In the lab, unstrained Ti3Co (phase not stated) shows a band gap of 0 eV (a metal, no gap). Calculations on Ti3Co (No. 71) (strained +1.5% in shear between [100] and [001]) with r2SCAN yield a theoretical Eg of 0.0 eV.
Calculations on LiHg2AlSe4 (No. 82) ((110)-plane biaxial strain: +2%) with HSE06 yield a theoretical Eg of 1.7 eV.
Calculations on BeCdSi2As4 (No. 82) with TPSSh yield a theoretical Eg of 1.8 eV.
With HSE06, we obtain for BeAg2GeTe3Se (No. 1) ((001) biaxial strain, ε∥ = +3%, ε⊥ = 0) a theoretical Eg of 1.2 eV.
Calculations on Mn2FePd (No. 25) (at 4 gigapascals) with HSE06 yield a theoretical Eg of 0.0 eV.
With HISS, we obtain for NaCN (sodium cyanide) (No. 62) a theoretical Eg of 8.4 eV.
Calculations on LaRuAsO (No. 129) with PBEsol+U yield a theoretical Eg of 0.0 eV.
Calculations on ScAg3As2O8 (C2/m) (+3% uniaxial strain along [010], other dimensions held) with LDA yield a theoretical Eg of 0.9 eV.
Calculations on Hf3AuAl3Si2 (No. 189) with TPSS yield a theoretical Eg of 0.0 eV.
With ωB97X, we obtain for Mg2CdZn3Te6 (No. 156) ((0001)-plane biaxial strain: +0.8%) a theoretical Eg of 6.2 eV.
Calculations on Ba3HfTiSnO9 (No. 156) with LDA yield a theoretical Eg of 2.9 eV.
Measurements on Fe3Si (Fm-3m) find a band gap of 0 eV (metallic, no gap). With LDA, we obtain for Fe3Si (triiron silicide) (No. 139) a theoretical Eg of 0.0 eV.
Calculations on FeCo5Te6 (No. 148) with PBEsol+DMFT yield a theoretical Eg of 0.0 eV.
With HSE06, we obtain for ordered Ba0.5Ca0.5Se (No. 194) a theoretical Eg of 2.6 eV.
Calculations on Cs2Cd2SSe2 (C2/m) (-2% biaxial strain in the (100) plane) with RS-DDH yield a theoretical Eg of 2.9 eV.
With evGW@r2SCAN, we obtain for BaMg2Se2S (No. 44) a theoretical Eg of 3.4 eV.